Simulation summary

formula; space group; case; method; remark; result
CsAlS2O8; P-3m1; electron carriers; r2SCAN + SOC; -; "Seebeck coefficient at 600 K (doping 1e+18 per cm³) -498 μV/K; Seebeck coefficient at 600 K (doping 1e+19 per cm³) -302 μV/K; Seebeck coefficient at 600 K (doping 1e+20 per cm³) -127 μV/K"
AgAl3As2Se2; P-4m2; holes; r2SCAN + SOC; -; "Seebeck coefficient at 600 K (doping 1e+18 per cm³) 712 μV/K; Seebeck coefficient at 600 K (doping 1e+19 per cm³) 514 μV/K; Seebeck coefficient at 600 K (doping 1e+20 per cm³) 320 μV/K; Seebeck coefficient at 600 K (doping 1e+21 per cm³) 142 μV/K"
GaSb; -; holes; HSE06 + SOC; -; "Seebeck coefficient at 600 K (doping 1e+18 per cm³) 479 μV/K; Seebeck coefficient at 600 K (doping 1e+19 per cm³) 286 μV/K; Seebeck coefficient at 600 K (doping 1e+20 per cm³) 122 μV/K"
Au2Ba; P6/mmm; holes; HSE06 + SOC; -; "Seebeck coefficient at 600 K (doping 1e+18 per cm³) -12 μV/K; Seebeck coefficient at 600 K (doping 1e+19 per cm³) -12 μV/K; Seebeck coefficient at 600 K (doping 1e+20 per cm³) -11 μV/K; Seebeck coefficient at 600 K (doping 1e+21 per cm³) -12 μV/K"
Cu4CdZnSn2S8; P-42m; holes; r2SCAN + SOC; The undoped crystal's own electrons and holes change the coefficient by 10 μV/K or more up to 10¹⁹ per cm³ at 600 K and up to 10²⁰ at 900 K, and the second set's often at heavier doping and lower temperature too. Those values, of which some even have their sign reversed, hang on the gap, and on giving electrons and holes the same relaxation time. r2SCAN usually makes a gap too narrow. HSE06 gives these bands a gap of 1.13 eV; "Seebeck coefficient at 600 K (doping 1e+18 per cm³) -98 μV/K; Seebeck coefficient at 600 K (doping 1e+19 per cm³) 392 μV/K; Seebeck coefficient at 600 K (doping 1e+20 per cm³) 296 μV/K; Seebeck coefficient at 600 K (doping 1e+21 per cm³) 123 μV/K"
MoY2SiO8; I-4; electron carriers; HSE06 + SOC; -; "Seebeck coefficient at 600 K (doping 1e+18 per cm³) -743 μV/K; Seebeck coefficient at 600 K (doping 1e+19 per cm³) -545 μV/K; Seebeck coefficient at 600 K (doping 1e+20 per cm³) -347 μV/K; Seebeck coefficient at 600 K (doping 1e+21 per cm³) -153 μV/K"
MoMg3N4; C2/m; holes; r2SCAN + SOC; -; "Seebeck coefficient at 600 K (doping 1e+18 per cm³) 595 μV/K; Seebeck coefficient at 600 K (doping 1e+19 per cm³) 398 μV/K; Seebeck coefficient at 600 K (doping 1e+20 per cm³) 209 μV/K; Seebeck coefficient at 600 K (doping 1e+21 per cm³) 74 μV/K"
Sc3AlO6; R-3; holes; HSE06 + SOC; -; "Seebeck coefficient at 600 K (doping 1e+18 per cm³) 806 μV/K; Seebeck coefficient at 600 K (doping 1e+19 per cm³) 608 μV/K; Seebeck coefficient at 600 K (doping 1e+20 per cm³) 410 μV/K; Seebeck coefficient at 600 K (doping 1e+21 per cm³) 212 μV/K"
perovskite KZnF3; Pm-3m; electrons; r2SCAN + SOC; -; "Seebeck coefficient at 600 K (doping 1e+18 per cm³) -484 μV/K; Seebeck coefficient at 600 K (doping 1e+19 per cm³) -289 μV/K; Seebeck coefficient at 600 K (doping 1e+20 per cm³) -117 μV/K"
CdCN2; R-3m; electron carriers; r2SCAN + SOC; -; "Seebeck coefficient at 600 K (doping 1e+18 per cm³) -638 μV/K; Seebeck coefficient at 600 K (doping 1e+19 per cm³) -441 μV/K; Seebeck coefficient at 600 K (doping 1e+20 per cm³) -255 μV/K; Seebeck coefficient at 600 K (doping 1e+21 per cm³) -102 μV/K"
MgNa2B4N4H20; I4_1/a; holes; r2SCAN + SOC; The holes are so heavy that they may hop rather than move in bands, which the calculation assumes; "Seebeck coefficient at 600 K (doping 1e+18 per cm³) 815 μV/K; Seebeck coefficient at 600 K (doping 1e+19 per cm³) 616 μV/K; Seebeck coefficient at 600 K (doping 1e+20 per cm³) 418 μV/K; Seebeck coefficient at 600 K (doping 1e+21 per cm³) 218 μV/K"
Bi3LaS6; P2_1/m; electron carriers; r2SCAN + SOC; The undoped crystal's own electrons and holes change the coefficient by 10 μV/K or more up to 10¹⁸ per cm³ at 900 K, and the second set's often at heavier doping and lower temperature too. Those values hang on the gap, and on giving electrons and holes the same relaxation time. r2SCAN usually makes a gap too narrow. HSE06 gives these bands a gap of 1.32 eV; "Seebeck coefficient at 600 K (doping 1e+18 per cm³) -593 μV/K; Seebeck coefficient at 600 K (doping 1e+19 per cm³) -396 μV/K; Seebeck coefficient at 600 K (doping 1e+20 per cm³) -204 μV/K; Seebeck coefficient at 600 K (doping 1e+21 per cm³) -30 μV/K"
PtSi3As2; P1; electron carriers; r2SCAN + SOC; The undoped crystal's own electrons and holes change the coefficient by 10 μV/K or more up to 10¹⁸ per cm³ at 600 K and up to 10¹⁹ at 900 K, and the second set's often at heavier doping and lower temperature too. Those values hang on the gap, and on giving electrons and holes the same relaxation time. r2SCAN usually makes a gap too narrow. HSE06 gives these bands a gap of 0.76 eV; "Seebeck coefficient at 600 K (doping 1e+18 per cm³) -460 μV/K; Seebeck coefficient at 600 K (doping 1e+19 per cm³) -331 μV/K; Seebeck coefficient at 600 K (doping 1e+20 per cm³) -181 μV/K; Seebeck coefficient at 600 K (doping 1e+21 per cm³) -56 μV/K"
BaAg2SnTeS3; P1; electrons; r2SCAN + SOC; The undoped crystal's own electrons and holes change the coefficient by 10 μV/K or more up to 10¹⁸ per cm³ at 900 K, and the second set's often at heavier doping and lower temperature too. Those values hang on the gap, and on giving electrons and holes the same relaxation time. r2SCAN usually makes a gap too narrow. HSE06 gives these bands a gap of 1.31 eV; "Seebeck coefficient at 600 K (doping 1e+18 per cm³) -523 μV/K; Seebeck coefficient at 600 K (doping 1e+19 per cm³) -334 μV/K; Seebeck coefficient at 600 K (doping 1e+20 per cm³) -188 μV/K; Seebeck coefficient at 600 K (doping 1e+21 per cm³) -91 μV/K"
CuCaSF; P4/nmm; holes; HSE06 + SOC; -; "Seebeck coefficient at 600 K (doping 1e+18 per cm³) 727 μV/K; Seebeck coefficient at 600 K (doping 1e+19 per cm³) 529 μV/K; Seebeck coefficient at 600 K (doping 1e+20 per cm³) 330 μV/K; Seebeck coefficient at 600 K (doping 1e+21 per cm³) 133 μV/K"
CuAg2AsO4; P1; holes; HSE06 + SOC; -; "Seebeck coefficient at 600 K (doping 1e+18 per cm³) 764 μV/K; Seebeck coefficient at 600 K (doping 1e+19 per cm³) 566 μV/K; Seebeck coefficient at 600 K (doping 1e+20 per cm³) 368 μV/K; Seebeck coefficient at 600 K (doping 1e+21 per cm³) 178 μV/K"